Computed values

formula	space group	system	method	result
chalcopyrite CuGaS2	I-42d	-1.5% biaxial strain in the (001) plane	HSE06 hybrid DFT	lowest optical phonon frequency at Γ (imaginary shown as negative) 81.56 cm-1
IrSn2	I4/mcm	-	HSEsol+SOC	density of states within about 0.2 eV of the Fermi energy 0.230 states/eV per atom